Computed values

1. monoclinic HfO2 in No. 14, Ba_Hf-Sn_Hf pair, -1 charge state, S = 1/2, symmetry close to C1: hybrid DFT (HSE06) net unpaired spin on all barium atoms combined 0.02 electrons, net unpaired spin on all hafnium atoms combined -0.02 electrons, net unpaired spin on all oxygen atoms combined 1.01 electrons, net unpaired spin on all tin atoms combined 0.00 electrons